| Crystal | Symmetry | Method | Volume [Å³/atom] |
|---|---|---|---|
| orthorhombic Mg$_{2}$Au$_{8}$Sn | Immm | r²SCAN | 18.4 |
| Ir2PdSn4 | R-3m | r²SCAN | 20.6 |